BLYP run on SrCa2Zn9 (C2/m), magnesium atom occupying a zinc lattice site (site 3 of 3), substitution level 1/27 finished: density of states within about 0.4 eV of the Fermi energy = 0.438 states/eV per atom
r2SCAN meta-GGA run on hcp Ru (P63/mmc), Sb substituting for Ru, 1 in 36 finished: density of states within about 0.4 eV of the Fermi energy = 0.821 states/eV per atom
BEEF-vdW run on Zr4PtGa3 (Pmm2) finished: density of states within about 0.4 eV of the Fermi energy = 0.762 states/eV per atom
HSE12 run on Sc4Ni2ZnGa (R-3m), Li substituting for Ni, 1 in 8 finished: density of states within about 0.4 eV of the Fermi energy = 0.420 states/eV per atom
DFT-LDA run on Ta4Ni3PtSi4 (P-43m) finished: density of states within about 0.4 eV of the Fermi energy = 0.847 states/eV per atom
DFT (PBEsol) run on Ba3TaTi2O9 (P-3m1) finished: density of states within about 0.4 eV of the Fermi energy = 0.209 states/eV per atom, ΔE_mix vs. Pm-3m BaTiO3 and Pm-3m BaTaO3 = -44.6 meV per atom
r2SCAN+rVV10 run on Pt2Pd9Ag (P4/mmm), neutral O interstitial, 24-atom cell finished: density of states within about 0.4 eV of the Fermi energy = 1.304 states/eV per atom
HSE06 hybrid DFT run on HfTiIr4Zn2 (P4/mmm) (remark: doubtful) finished: density of states within about 0.4 eV of the Fermi energy = 0.097 states/eV per atom
r2SCAN+SOC run on Ga5Al3N6P2 (Cm) finished: density of states within about 0.4 eV of the Fermi energy = 0.027 states/eV per atom
r2SCAN meta-GGA run on Ba2Sr2Cu (P4/mmm), neutral missing copper atom, 30 atoms/cell finished: density of states within about 0.4 eV of the Fermi energy = 1.124 states/eV per atom
DFT (PBEsol) run on ZrTiPd14 (P4/mmm), neutral missing palladium atom (site 4 of 5), 32 atoms/cell finished: density of states within about 0.4 eV of the Fermi energy = 0.944 states/eV per atom
DFT (PBEsol) run on FeNi2InC (P4/mmm) (remark: not the ground state) finished: density of states within about 0.4 eV of the Fermi energy = 0.603 states/eV per atom, spin polarization near the Fermi level = 4.86 %, maximum atom-resolved spin moment = 0.970 Bohr magnetons
HSE06 hybrid DFT run on BaCuZnAl (R3m), germanium atom occupying an aluminum lattice site, substitution level 1/8 finished: density of states within about 0.4 eV of the Fermi energy = 0.439 states/eV per atom
DFT (PBEsol) run on SrNiGa3 (I4mm) finished: density of states within about 0.4 eV of the Fermi energy = 0.510 states/eV per atom, G_Hill = 36.35 GPa, isotropic Young's modulus in the Voigt–Reuss–Hill (VRH) scheme = 93.54 GPa, C11 = 125.3 GPa, C12 = 25.70 GPa, C13 = 61.01 GPa
DFT (PBEsol) run on YRu6P4 (P-6m2), neutral missing phosphorus atom (9-fold site), 33 atoms/cell finished: density of states within about 0.4 eV of the Fermi energy = 0.714 states/eV per atom
DFT (PBEsol) run on NiPd4Ag3 (Fmmm) finished: density of states within about 0.4 eV of the Fermi energy = 0.994 states/eV per atom, spin polarization near the Fermi level = -28.79 %, maximum atom-resolved spin moment = 0.647 Bohr magnetons, ΔE_mix vs. Fmmm Pd5Ag3 and Fmmm Ni5Ag3 = 5.215 meV per atom
DFT (PBEsol) run on MoVSe2Te2 (P3m1), tungsten atom occupying a molybdenum lattice site, substitution level 1/4 finished: density of states within about 0.4 eV of the Fermi energy = 0.295 states/eV per atom, spin polarization near the Fermi level = -25.10 %, M_tot per cell = 3.405 Bohr magnetons, maximum atom-resolved spin moment = 1.136 Bohr magnetons
DFT (PBEsol) run on SrCu2Al3 (Cmcm), Ga substituting for Al (7-fold site), 1 in 12 finished: density of states within about 0.4 eV of the Fermi energy = 0.247 states/eV per atom
r2SCAN meta-GGA run on Hf5Al11 (P4mm) finished: density of states within about 0.4 eV of the Fermi energy = 0.350 states/eV per atom
GAM run on Ta5Ti2C7 (R-3m), scandium atom occupying a titanium lattice site, x_Sc = 16.7% finished: density of states within about 0.4 eV of the Fermi energy = 0.289 states/eV per atom
HSE06 hybrid DFT run on HfNb2VN4 (P3m1), neutral Nb-on-V antisite, 32-atom cell finished: density of states within about 0.4 eV of the Fermi energy = 0.191 states/eV per atom
r2SCAN+SOC run on SrPtPd2As (C2/m), magnesium atom occupying a strontium lattice site, substitution level 1/6 finished: density of states within about 0.4 eV of the Fermi energy = 0.433 states/eV per atom
r2SCAN+D3(BJ) run on WNbS4 (P-6m2) finished: density of states within about 0.4 eV of the Fermi energy = 0.366 states/eV per atom
DFT (PBEsol) run on FeCo5Ga6 (C2/m) finished: density of states within about 0.4 eV of the Fermi energy = 0.517 states/eV per atom
DFT (PBEsol) run on CaW2B6 (Immm), neutral interstitial nitrogen, 27 atoms/cell finished: density of states within about 0.4 eV of the Fermi energy = 0.266 states/eV per atom
r2SCAN meta-GGA run on SrMgTiPt2 (I-4m2), calcium atom occupying a magnesium lattice site, substitution level 1/5 finished: density of states within about 0.4 eV of the Fermi energy = 0.818 states/eV per atom
MS-B86bl run on uranium dibismuthide (P4/nmm), magnesium atom occupying a bismuth lattice site (5-fold site), x_Mg = 25% (remark: not the ground state) finished: density of states within about 0.4 eV of the Fermi energy = 1.715 states/eV per atom, spin polarization near the Fermi level = 76.08 %, M_tot per cell = 5.99 Bohr magnetons, maximum atom-resolved spin moment = 2.723 Bohr magnetons
r2SCAN meta-GGA run on Hf2Ta2WC5 (R-3m), neutral missing tungsten atom, 40 atoms/cell finished: density of states within about 0.4 eV of the Fermi energy = 0.246 states/eV per atom
vdW-DF3-opt1 run on Zr4Nb2C3N3 (C2/m), bismuth atom occupying a zirconium lattice site, substitution level 1/12 finished: density of states within about 0.4 eV of the Fermi energy = 0.282 states/eV per atom
DFT-LDA run on Sc4CdGa11 (Ama2), widely separated impurity pair finished: density of states within about 0.4 eV of the Fermi energy = 0.361 states/eV per atom
r2SCAN+D3(BJ)-ATM run on Mo7RuN8 (P3m1), carbon atom occupying a nitrogen lattice site (site 4 of 4), substitution level 1/16 finished: density of states within about 0.4 eV of the Fermi energy = 0.377 states/eV per atom
DFT-LDA run on Ni3Ge2 (P2/c), Ga substituting for Ge (6-fold site), 1 in 12 finished: density of states within about 0.4 eV of the Fermi energy = 0.503 states/eV per atom